Simulation summary

Formula  Space group  Case  Method  Ionization potential [eV]
(100) In2O5Sr2 surface  C2/m  film thickness 14.4 Å  r²SCAN+rVV10  4.17